At the ωB97M-V//ωB97X-D3(BJ) level, the gas-phase dissociative ionization e⁻ + W(CO)5(SMe2) → W(CO)5⁺ + Me2S + 2 e⁻ (remark: not checked against measurements; far from the other functionals) shows a thermodynamic energy threshold E_thr at 0 K of 9.48 eV.
According to DFT (r2SCAN), an O atom (bonded to 2 In and 1 Zn; 2.76 Å from the defect) at interstitial H (charge +1; as a hydroxyl; nearest metals Zn at 2.4 Å, Zn at 2.5 Å, Zn at 2.6 Å, In at 2.7 Å and Zn at 3.0 Å) in amorphous In-Zn oxide (In:Zn = 1:2) (remark: not checked against measurements; a learned potential made the glass; without the cell's charged background, about 0.2 eV higher per unit of positive charge; with the core hole its sign may differ) has an O 1s binding energy shift without final-state effects, relative to the O average in the defect-free film of 0.02 eV and an O 1s BE shift (initial state only, same atom, defective minus pristine) of 0.10 eV.
According to DFT (r2SCAN), strontium-doped Hf0.5Zr0.5O2, antipolar orthorhombic phase (Pbca), 3.12% of cation sites doped, 1.56% of oxygen sites vacant as compensation (clamped to the polar phase's (111) plane at +2% biaxial strain, in its own lowest orientation, one quasi-random Zr16Hf15SrO63 cell) (remark: not checked against measurements) has a total energy difference with respect to the Pca2_1 ferroelectric film of -3.1 meV per formula unit.
At the r²SCAN ΔSCF level, a pair made of Ge at the Zr position and Cl at the O position (Ge_Zr–Cl_O) in monoclinic O2Zr (charge -1, on the O site with 3 Zr at 2.05 to 2.16 Å, atom: Zr with 6 O at 2.07 to 2.22 Å and 1 Cl at 2.40 Å, 2.4 Å from the defect) (remark: such values missed their lab check, which had only other elements) shows a Zr 3d initial-state CLS vs. defect-free bulk of -0.14 eV.
According to all-electron r²SCAN ΔSCF on r²SCAN+rVV10 geometries, a C atom (bonded to 3 H and C) of gaseous butanethiol (BuSH) (isolated molecule) has a ΔEB(C 1s) relative to C bound to 4 H in CH4(g) of -0.20 eV.
According to DFT (r2SCAN), N on O's site with added H near the interface of amorphous Al2O3 on amorphous In3GaZn2O8 (0.1 Å into the amorphous In3GaZn2O8 from interface 1) (remark: one site in one model; one charge is only metastable; the glass itself may hold the carrier; the same calculation in HSE06 missed its lab check) has a defect level (+1/0) above EV of a-In3GaZn2O8 of -0.37 eV.
At the r²SCAN+rVV10 level, the removal of one surface atom as SiI3(g) on I/Si(111), coverage 11.7 I nm⁻², adsorbed on the clean 2×2 adatom/rest-atom reconstruction (1.53 nm² cell) (remark: not checked against measurements; a rebuilt layer, which a real surface needn't reach; an upper bound) shows a ΔE_rem (minimum over sites found, any ligands supplied by the surface) of 1.15 eV.
At the r²SCAN on HSE06 geometries level, Ca at the Al position (Ca_Al) in α-Al2O3 (charge 0, spin 1/2, about C1 symmetry, nucleus: Al with 6 O at 1.85 to 1.97 Å, 2.85 Å from the atom with the most spin) (remark: the isotropic part lacks core polarization) shows an isotropic ²⁷Al HFCC of -10.6 MHz and a ²⁷Al dipolar hyperfine coupling b (A∥ = a_iso + 2b) of 0.64 MHz.
According to hybrid DFT (HSE06), a pair made of the vacancy and a substitutional Be dopant (V_C–Be_C) in C (#227) (in its lowest form at each charge) has a change in defect formation energy at -1.5% volumetric strain under hydrostatic deformation, charge state 0 of 0 meV, a change in defect formation energy at +1.5% volumetric strain under hydrostatic deformation, charge state 0 of -15 meV, a formation energy shift for q = 0 under -2% in-plane biaxial strain on (001), energetically preferred orientation of -76 meV, a formation energy shift for q = 0 under +2% in-plane biaxial strain on (001), energetically preferred orientation of -108 meV, an E_form(ε = -1%) − E_form(ε = 0), uniaxial σ ∥ [110], q = 0, lowest-energy orientation of -92 meV and an E_form(ε = +1%) − E_form(ε = 0), uniaxial σ ∥ [110], q = 0, lowest-energy orientation of -102 meV.
According to LAK on r²SCAN geometries, an O atom (bonded to 4 In; 3.34 Å from the defect) at an O vacancy holding one H (charge -1; as H on metal; the missing O was bonded to 3 In; nearest metals In at 1.7 Å, In at 1.9 Å, In at 2.2 Å, In at 3.3 Å and In at 3.7 Å) in amorphous InZnO_x (In/Zn = 2/1) (remark: such values missed their lab check; a learned potential made the glass; it may ionize in a larger cell; metals trap two of the electrons, and in HSE06 such forms are almost never as stable as charge +1; the sign means little, as η is near 1) has a ¹⁷O C_Q of -1.96 MHz.
According to r²SCAN with HSE06 band edges, Pt at the Ga position (Pt_Ga) in ordered Ga0.125Al0.875N (#8) (an ordered alloy, in the growth that favours it most, with chemical potentials relative to the elements of -1.36 eV for Pt and -0.27 eV for Ga) (remark: not checked against measurements) has a defect formation energy of the +2 charge state for EF at the valence band edge of 4.46 eV, a defect formation energy of the +1 charge state for EF at the valence band edge of 5.24 eV, a defect formation energy of the 0 charge state for EF at the valence band edge of 6.96 eV, a defect formation energy of the -1 charge state for EF at the valence band edge of 9.94 eV, a defect formation energy of the -2 charge state for EF at the valence band edge of 13.60 eV and a defect formation energy at mid-gap of 6.96 eV.
At the binary-encounter-Bethe (BEB) theory on G0W0 levels//ωB97X-D3(BJ) level, gaseous AlCl2(NH2) (name: amidodichloroaluminium) (remark: not checked against measurements) shows a total electron-impact ionization cross section at 100 eV of 11.5 Å², a total electron-impact ionization cross section at 200 eV of 8.88 Å², a total electron-impact ionization cross section at 500 eV of 5.08 Å² and a total electron-impact ionization cross section at 1000 eV of 3.05 Å².
According to DFT (r2SCAN), N on Si's site with added H near the interface of pseudomorphic Si0.75Ge0.25 on Si(001) (7.9 Å into the Si0.75Ge0.25 from interface 1) (remark: one site in one model; shallow levels aren't counted; the passivant doesn't stay bonded at the defect) has a stable charge state across the Si0.75Ge0.25 band gap of 0.00 e.
According to r²SCAN+rVV10, the reaction N2H4(g) → NH2* + NH2* (dissociative adsorption; NH2 goes to the N atom and NH2 to the In atom) at two top atoms that face each other across a trough (bare In and bare N) on clean InN (10-10) facet (1.61 nm² cell) has a R(N-N) in the transition-state geometry, new bond of 2.05 angstrom, a d(N–In) at the TS (bond formed) of 2.21 angstrom, a d(N–N) at the TS (bond cleaved) of 1.97 angstrom and a lower bound on the TS imaginary frequency of 415 cm⁻¹.
According to DD-r²SCAN, Sb on Ga's site in zinc-blende GaSb (F-43m) (net spin 1 μB at charge +1 and 0 μB at charge 0) (remark: such values missed their lab check) has a vertical photoionization energy for electron emission from charge state 0 of 0.14 eV, a vertical emission energy for recombination of a valence band hole with the defect in charge state 0 of 0.57 eV and an E_abs for hole photoemission to the valence band from q = +1 (vertical) of 0.68 eV.
At the optB88-vdW on rev-vdW-DF2 geometries level, an ordered monolayer of the phosphonic acid C11H23O3P (R-PO(OH)2 → RPO3H* + ½ H2, R = undec-10-enyl) on unmodified copper (100) (remark: not checked against measurements; a small difference, which magnifies errors; at one density or more, a proton has passed between the heads, so the equation gives their average form) shows a grafting energy per additional molecule between grafting densities of 4.51 and 5.26 nm⁻² (negative = favourable) of -2.6 eV.
At the r²SCAN+rVV10//rev-vdW-DF2 level, the reaction SiH4* + F* → SiH3* + HF* on Si-terminated IrSi(011) (axes b < a < c) precovered with 5.1 F per nm² (1.57 nm² cell) (remark: the same calculation in rev-vdW-DF2 missed its lab check on clean surfaces' barriers; the barrier may be too high, as the path starts above the reactants' lowest state; DFT didn't follow the whole path; the clean surface's value is doubtful) shows an ETS(covered) − ETS(clean), both relative to the gas phase of 0.41 eV.
At the hybrid DFT (HSE06) level, interstitial C close to the interfaces between SiO2 and both polar basal faces of 4H-SiC (model 3) (1.9 Å into the 4H-SiC from interface 1, the Si face, (0001), of 4H-SiC against SiO2, bonded to 1 C + 2 Si at charge +2, bonded to 4 Si at charge -2) (remark: one site in one model; its depth differs with its charge; this method missed its lab check) shows an A_iso(C-13) at the site of maximum spin density, q = +1 of 43.1 MHz.
According to transition-state theory with Eckart tunneling on ωB97M-V//ωB97X-D3(BJ), the gas-phase protolysis Ni(CH2CHCH2)Cp + CH3C(O)OH → Ni(CH2CHCH2)(CH3C(O)O) + CpH (remark: this method missed its lab check on rates; part of the path wasn't followed, so the barrier may be higher) has a log10 of the per-collision reaction probability at 100 °C in the high-pressure limit of -14.2, a log10 of the per-collision reaction probability at 200 °C in the high-pressure limit of -12.5, a log10 of the per-collision reaction probability at 300 °C in the high-pressure limit of -11.4 and a log10 of the per-collision reaction probability at 400 °C in the high-pressure limit of -10.6.
At the DFT (LDA) level, a parallel bilayer of H-WTe2 on ZrS2 in AbC CaC stacking (sites lettered from the bottom, anions in capitals, strained to a common lattice) (remark: not checked against measurements; rough, as the gap is nearly or fully closed) shows an energy relative to AbC AbA stacking of 98.79 meV per unit cell, an interlayer spacing d (between the facing atomic planes) of 3.662 angstrom and a Δφ (electrostatic potential in vacuum, above minus below) of 645.7 mV.
According to LAK on r²SCAN geometries, zinc-blende SiC (3C, F-43m) containing 7.6×10²⁰ S atoms/cm³ in place of 1.56% of the Si atoms (periodic array of neutral dopants, at the undoped r2SCAN lattice, site symmetry -43m, no spin-orbit coupling) (remark: the same calculation in HSE06 missed its lab check; another form is close in energy, and other methods may prefer it) has a rigid-band conductivity effective mass of the pure host at the same free-electron density of 0.379 m_0 and a rigid-band unscreened plasma energy of the pristine host at equal electron density of 2.34 eV.
At the G0W0@ωB97X-D3(BJ)//ωB97X-D3(BJ) level, gaseous CoCp(vtms) (name: (cyclopentadienyl)(vinyltrimethylsilane)cobalt) (remark: not checked against measurements) shows an electron binding energy of occupied level 37, numbered downward from the highest with degenerate levels taken together of 22.7 eV, an electron binding energy of occupied level 38, numbered downward from the highest with degenerate levels taken together of 23.9 eV and an electron binding energy of occupied level 39, numbered downward from the highest with degenerate levels taken together of 26.6 eV.
According to r²SCAN+rVV10, the band of the antisymmetric Hf-Cl stretch of Cl bonded to Hf (2 modes per cell) at the reacting site after the step O-H* + HfCl4 → O-HfCl3* + HCl on α-quartz SiO2(0001) with 9.7 geminal silanols per nm² (1.4 nm² cell) (remark: the product may have lower forms) has an average length of the stretching bonds of 2.345 angstrom and a bond-parallel Cartesian force constant k∥ between the two bonded atoms of 13.1 eV/Å².
At the r²SCAN+rVV10 level, PH3/fluorinated rutile-GeO2(110) (F_t 5.6 nm⁻², F_br 5.6 nm⁻²) (coverage 0.93 per nm², intact) (remark: not checked against measurements; depends on the slab's thickness) shows a binding energy to the surface (negative if bound) of -0.25 eV.